Within r²SCAN+U+rVV10, CrOF (Cmcm) is found to have a distance to the convex hull of 72 meV/atom and a ρ of 3.83 g/cm^3.

Within r2SCAN, GaCu2Mg (P63/mmc) is found to have an interband contribution to ε2 at 0.5 eV of 41, an interband contribution to ε2 at 0.75 eV of 16, an interband contribution to ε2 at 1 eV of 10, an interband contribution to ε2 at 1.25 eV of 8.2, an interband contribution to ε2 at 1.5 eV of 12 and an interband contribution to ε2 at 2 eV of 24.